With PET-OMat-S (machine-learned potential), we obtain for Cd3Hg2S2Te3 (#160) a shear modulus (VRH average) of 13.92 GPa, a Hill Young's modulus E_H of 37.18 GPa, an elastic constant C11 of 59.53 GPa, an elastic constant C12 of 26.75 GPa, an elastic constant C13 of 24.89 GPa and an elastic constant C33 of 66.95 GPa.
With PET-OMat-S (machine-learned potential), we obtain for Co5Cu3Al2 (#6) a shear modulus (VRH average) of 60.58 GPa, a Hill Young's modulus E_H of 160.3 GPa, a largest normal-mode wavenumber at the simulation cell's Brillouin-zone center of 474.1 1/cm, an energy of mixing ΔE_mix (reference states: Cu4Al and Co4Al, both in space group R-3m) of 80.17 meV per atom, a VRH Poisson's ratio of 0.323 and a polycrystalline longitudinal sound velocity of 5.526 km s⁻¹.
Calculations on LaYbSeS2 (#36) with DFT-r2SCAN yield a shear modulus (VRH average) of 38.52 GPa, a Hill Young's modulus E_H of 98.75 GPa, an energy of mixing ΔE_mix (reference states: LaYbS3 and LaYbSe3, both in space group Cmcm) of -10.77 meV per atom, a VRH Poisson's ratio of 0.282, a polycrystalline longitudinal sound velocity of 4.552 km s⁻¹ and a shear sound speed (polycrystalline) of 2.509 km s⁻¹.
Calculations on Ba3In2Sb4 (#12) with MACE-MPA-0 (machine-learned potential) yield a shear modulus (VRH average) of 12.53 GPa, a Hill Young's modulus E_H of 32.29 GPa, a largest normal-mode wavenumber at the simulation cell's Brillouin-zone center of 124.4 1/cm, a VRH Poisson's ratio of 0.288, a polycrystalline longitudinal sound velocity of 2.743 km s⁻¹ and a shear sound speed (polycrystalline) of 1.496 km s⁻¹.
With PET-OMat-S (machine-learned potential), we obtain for SrCd6Zn4 (#187) a shear modulus (VRH average) of 15.20 GPa, a Hill Young's modulus E_H of 41.11 GPa, an elastic constant C11 of 67.44 GPa, an elastic constant C12 of 40.99 GPa, an elastic constant C13 of 31.71 GPa and an elastic constant C33 of 73.23 GPa.
With MACE-MPA-0 (machine-learned potential), we obtain for Cu2Ni3Sn2 (Cm) a shear modulus (VRH average) of 17.11 GPa, a Hill Young's modulus E_H of 48.27 GPa, a VRH Poisson's ratio of 0.410, a polycrystalline longitudinal sound velocity of 3.703 km s⁻¹, a shear sound speed (polycrystalline) of 1.443 km s⁻¹ and a Θ_D (elastic) of 194.9 K.
With PET-OMAD-S (machine-learned potential), we obtain for In2GaSb3 (#12) a shear modulus (VRH average) of 17.26 GPa, a Hill Young's modulus E_H of 45.65 GPa, a VRH Poisson's ratio of 0.322, a polycrystalline longitudinal sound velocity of 3.044 km s⁻¹, a shear sound speed (polycrystalline) of 1.558 km s⁻¹ and a Θ_D (elastic) of 175.7 K.
Calculations on Fe13Sn3 (#221) with PET-OMat-S (machine-learned potential) yield a shear modulus (VRH average) of 45.89 GPa, a Hill Young's modulus E_H of 120.9 GPa, an elastic constant C11 of 129.7 GPa, an elastic constant C12 of 100.4 GPa, an elastic constant C44 of 93.86 GPa and a largest normal-mode wavenumber at the simulation cell's Brillouin-zone center of 277.2 1/cm.
With MACE-MPA-0 (machine-learned potential), we obtain for BaSrScTiO6 (#216) a shear modulus (VRH average) of 66.91 GPa, a Hill Young's modulus E_H of 173.6 GPa, a largest normal-mode wavenumber at the simulation cell's Brillouin-zone center of 706.4 1/cm, a VRH Poisson's ratio of 0.297, a polycrystalline longitudinal sound velocity of 6.766 km s⁻¹ and a shear sound speed (polycrystalline) of 3.632 km s⁻¹.
With MACE-MPA-0 (machine-learned potential), we obtain for GaAl3As3Sb (#156) a shear modulus (VRH average) of 30.19 GPa, a Hill Young's modulus E_H of 78.90 GPa, an elastic constant C11 of 108.1 GPa, an elastic constant C12 of 50.16 GPa, an elastic constant C13 of 40.91 GPa and an elastic constant C33 of 133.1 GPa.
With PET-OMat-S (machine-learned potential), we obtain for PbCd3Se2Te2 (Amm2) a shear modulus (VRH average) of 12.09 GPa, a Hill Young's modulus E_H of 32.16 GPa, a VRH Poisson's ratio of 0.330, a polycrystalline longitudinal sound velocity of 2.844 km s⁻¹, a shear sound speed (polycrystalline) of 1.433 km s⁻¹ and a Θ_D (elastic) of 148.0 K.
Calculations on Be6Mn8Si6O24SeS (#195) with DFT-PBEsol (remark: not the ground state) yield a shear modulus (VRH average) of 43.04 GPa, a Hill Young's modulus E_H of 115.6 GPa, a largest normal-mode wavenumber at the simulation cell's Brillouin-zone center of 981.8 1/cm, a maximum local spin moment of 4.153 Bohr magnetons, an energy of mixing ΔE_mix (reference states: Be3Mn4Si3O12S and Be3Mn4Si3O12Se, both in space group P-43n) of 0.724 meV per atom and a VRH Poisson's ratio of 0.343.
Calculations on FeCu4Se2S2 (#42) with MACE-MPA-0 (machine-learned potential) yield a shear modulus (VRH average) of 30.40 GPa, a Hill Young's modulus E_H of 77.98 GPa, a largest normal-mode wavenumber at the simulation cell's Brillouin-zone center of 303.9 1/cm, an energy of mixing ΔE_mix (reference states: FeCu4S4 and FeCu4Se4, both in space group I-42m) of 5.963 meV per atom, a VRH Poisson's ratio of 0.283 and a polycrystalline longitudinal sound velocity of 4.325 km s⁻¹.
Calculations on Ag8P (#139) with PET-OMat-S (machine-learned potential) yield a shear modulus (VRH average) of 15.01 GPa, a Hill Young's modulus E_H of 42.58 GPa, an elastic constant C11 of 116.5 GPa, an elastic constant C12 of 60.09 GPa, an elastic constant C13 of 84.32 GPa and an elastic constant C33 of 90.62 GPa.
With PET-OMat-S (machine-learned potential), we obtain for LaCuAu2 (#63) a shear modulus (VRH average) of 23.46 GPa, a Hill Young's modulus E_H of 64.05 GPa, a largest normal-mode wavenumber at the simulation cell's Brillouin-zone center of 153.7 1/cm, an energy of mixing ΔE_mix (reference states: LaAu3 and LaCu3, both in space group P63/mmc) of -29.93 meV per atom, a VRH Poisson's ratio of 0.365 and a polycrystalline longitudinal sound velocity of 3.116 km s⁻¹.
With MACE-MPA-0 (machine-learned potential), we obtain for Sc5Ti3N8 (R-3m) a shear modulus (VRH average) of 165.6 GPa, a Hill Young's modulus E_H of 399.1 GPa, an elastic constant C11 of 447.9 GPa, an elastic constant C12 of 113.1 GPa, an elastic constant C13 of 113.1 GPa and an elastic constant C33 of 454.8 GPa.